DFT results

Compound & Space group & Theory & Volume per atom [Å³/atom] \\
\hline
Mg2HgTe3 & P3m1 & PET-OMat-S (machine-learned potential) & 35 \\